Computed values

r2SCAN+rVV10 gives TlAcI [R-3m] a magnitude of CQ(I) of 64.4 MHz and a highest ν_NQR(I) of 19.3 MHz.